Computed values

Zn3CrP4 in P2_1/c / r²SCAN+rVV10 / theoretical density 4.66 g/cc / energy relative to competing phases 146 meV/atom / crystal binding energy relative to isolated atoms 3.08 eV/atom / DOS at the Fermi level 0.20 per eV per atom
VNb2N3 in P-6m2 / r²SCAN / theoretical density 7.56 g/cc / energy relative to competing phases 58 meV/atom / crystal binding energy relative to isolated atoms 6.60 eV/atom / DOS at the Fermi level 0.23 per eV per atom
Fe2ReYB2 in R-3m / r²SCAN / theoretical density 9.13 g/cc / energy relative to competing phases 127 meV/atom / crystal binding energy relative to isolated atoms 5.82 eV/atom / DOS at the Fermi level 0.41 per eV per atom
GaZnSe2 in Pmn2_1 / r²SCAN+rVV10 / theoretical density 5.17 g/cc / energy relative to competing phases 36 meV/atom / crystal binding energy relative to isolated atoms 3.25 eV/atom
ScNiCaO4 in Pnma / r²SCAN+U / theoretical density 3.75 g/cc / energy relative to competing phases 88 meV/atom
ZrNiZnO5 in P-1 / r²SCAN+U / theoretical density 5.94 g/cc / energy relative to competing phases 86 meV/atom
Cr4GaGeC2 in P63/mmc / r²SCAN / theoretical density 6.47 g/cc / energy relative to competing phases 15 meV/atom / crystal binding energy relative to isolated atoms 4.55 eV/atom / DOS at the Fermi level 0.37 per eV per atom
VLu2O5 in P2_1/m / r²SCAN+U / theoretical density 7.55 g/cc / energy relative to competing phases 52 meV/atom